DFT results

BiHfSnO6 (P42nm) / r2SCAN / average partial charge on bismuth by Bader partitioning 2.26 e / average partial charge on hafnium by Bader partitioning 2.74 e / average partial charge on tin by Bader partitioning 2.60 e / average partial charge on oxygen by Bader partitioning -1.27 e
K3PaSn2O6 (P-3m1) / HSE06 / calculated E_g (direct) 3.80 eV / calculated E_g (with SOC) 3.18 eV / calculated direct band gap with SOC 3.77 eV